Simulation summary

compound & symmetry & case & theory & remark & result \\
\hline
tetragonal ordered BaZr$_{0.5}$Ti$_{0.5}$O$_3$ & P4mm & under biaxial strain of -3% in the (001) plane & rigid-ion Morse (force field) & doubtful & volume 13.2 Å³/atom \\
SnGe & F-43m & - & DFT (PBEsol) & - & bulk modulus 53 GPa \\
Cr3MnSe4 & P2/m & +2.4% uniaxial strain along [100] & DFT (PBEsol) & - & lattice constant a 6.037 Å; lattice constant b 3.557 Å; lattice constant c 6.166 Å; density 6.606 g/cm³; mean distance to the nearest neighbour 2.532 Å; shortest distance from Se to its first shell of neighbours 2.511 Å \\
trigonal HfTa$_2$S$_5$Se & P3m1 & - & DFT-LDA & - & density of states within about 0.2 eV of the Fermi level 0.440 states/eV per atom \\
orthorhombic ordered Zr$_{0.5}$Ti$_{0.5}$O$_2$ & Pmn2$_1$ & uniaxial [100] strain of +3%, laterally clamped & PET-MAD-S 1.6 (machine-learned potential) & - & energy relative to the unstrained cell 10.97 meV/atom; uniaxial stress, positive in tension 5.985 GPa \\
trigonal NbSnSSe$_3$ & P3m1 & - & DFT-LDA & - & calculated band gap 0.00 eV \\
tetragonal ordered PbHf$_{0.5}$Ti$_{0.5}$O$_3$ & P4mm & - & DFT (PBEsol) & - & density 9.169 g/cm³; mean distance to the nearest neighbour 2.042 Å; lattice constant a 5.633 Å; lattice constant c 4.206 Å; shortest distance from Pb to another atom 2.530 Å \\
trigonal Ti$_2$NbN$_3$ & P$\bar{3}$m1 & under biaxial strain of +1.2% in the (0001) plane & DFT (PBE) & - & calculated band gap 0.00 eV \\
rhombohedral TiNbCSi & R3m & - & DFT (r2SCAN) & - & formation energy -0.63 eV/atom \\
Mn2BiCl & P3m1 & at 1.5 GPa & DFT (r2SCAN) & - & magnetic moment 0.00 μB/atom \\
tetragonal ordered Hf$_{0.5}$Zr$_{0.5}$SiO$_4$ & I$\bar{4}$m2 & +2.4% uniaxial deformation along [100] & HSE06@PBE & - & calculated band gap 6.75 eV \\
GeSSe & - & ultrathin sheet & DFT (PBE) & doubtful & electron affinity 6.14 eV \\
orthorhombic Sc$_2$TiO$_5$ & Cmc2$_1$ & - & MACE-MPA-0 (machine-learned potential) & - & volume 12.8 Å³/atom \\
ordered In$_{0.5}$Ga$_{0.5}$S$_{0.5}$Se$_{0.5}$ & - & ultrathin sheet & PBEsol+D3(BJ) & - & calculated band gap 1.36 eV \\
tetragonal RbZr$_2$PCl$_6$ & P4/mmm & - & DFT (PBE) & doubtful: it includes the strain energy of another functional's geometry & formation energy -1.02 eV/atom \\
trigonal Ru$_2$NiGe$_2$Si & P3m1 & - & MACE-MPA-0 (machine-learned potential) & - & volume 13.2 Å³/atom \\